Formula & Symmetry & System & Functional & γ_surf [J m⁻²] \\
\hline
MgScNi & #63 & (001) facet, 3.8-Å-thick slab & r2SCAN+rVV10 & 1.47 \\